| Formula | Symmetry | Method | Electronic DOS in a window of about ±0.4 eV centered on the Fermi energy [states/eV per atom] | Spin polarization near EF [%] | Largest on-site spin moment [μB] |
|---|---|---|---|---|---|
| Fe6CoGe | P4/mmm | r2SCAN | 0.533 | -39.91 | 2.802 |